First-principles data

IrSi3Sr2 in Fmmm, #69
functional: r²SCAN
interband imaginary permittivity ε″ at 0.5 eV: 50
interband imaginary permittivity ε″ at 0.75 eV: 44
interband imaginary permittivity ε″ at 1 eV: 23
interband imaginary permittivity ε″ at 1.25 eV: 15
interband imaginary permittivity ε″ at 1.5 eV: 15
interband imaginary permittivity ε″ at 2 eV: 7.7

Ca3Ag4Au4 in Immm
functional: r²SCAN
interband imaginary permittivity ε″ at 0.5 eV: 88
interband imaginary permittivity ε″ at 0.75 eV: 47
interband imaginary permittivity ε″ at 1 eV: 30
interband imaginary permittivity ε″ at 1.25 eV: 25
interband imaginary permittivity ε″ at 1.5 eV: 24
interband imaginary permittivity ε″ at 2 eV: 12

Ta2NbPt8 in C2/m
functional: r²SCAN
interband imaginary permittivity ε″ at 0.5 eV: 52
interband imaginary permittivity ε″ at 0.75 eV: 45
interband imaginary permittivity ε″ at 1 eV: 44
interband imaginary permittivity ε″ at 1.25 eV: 36
interband imaginary permittivity ε″ at 1.5 eV: 30
interband imaginary permittivity ε″ at 2 eV: 28

Ag2Ca8Pd3 in Cmmm, #65
functional: r²SCAN
interband imaginary permittivity ε″ at 0.5 eV: 57
interband imaginary permittivity ε″ at 0.75 eV: 45
interband imaginary permittivity ε″ at 1 eV: 38
interband imaginary permittivity ε″ at 1.25 eV: 31
interband imaginary permittivity ε″ at 1.5 eV: 19
interband imaginary permittivity ε″ at 2 eV: 8.3

Al4ScV2 in I4/mmm, #139
functional: r²SCAN
interband imaginary permittivity ε″ at 0.5 eV: 28
interband imaginary permittivity ε″ at 0.75 eV: 23
interband imaginary permittivity ε″ at 1 eV: 16
interband imaginary permittivity ε″ at 1.25 eV: 22
interband imaginary permittivity ε″ at 1.5 eV: 24
interband imaginary permittivity ε″ at 2 eV: 23

AlAu5Sn2 in C2/m, #12
functional: r²SCAN
interband imaginary permittivity ε″ at 0.5 eV: 106
interband imaginary permittivity ε″ at 0.75 eV: 66
interband imaginary permittivity ε″ at 1 eV: 52
interband imaginary permittivity ε″ at 1.25 eV: 44
interband imaginary permittivity ε″ at 1.5 eV: 34
interband imaginary permittivity ε″ at 2 eV: 18

Ca2CuIr3Si4 in P-4m2, #115
functional: r²SCAN
interband imaginary permittivity ε″ at 0.5 eV: 86
interband imaginary permittivity ε″ at 0.75 eV: 57
interband imaginary permittivity ε″ at 1 eV: 47
interband imaginary permittivity ε″ at 1.25 eV: 40
interband imaginary permittivity ε″ at 1.5 eV: 25
interband imaginary permittivity ε″ at 2 eV: 10

Cu3SiSr in P4/nmm, #129
functional: r²SCAN
interband imaginary permittivity ε″ at 3 eV: 7.1
interband imaginary permittivity ε″ at 5 eV: 5.0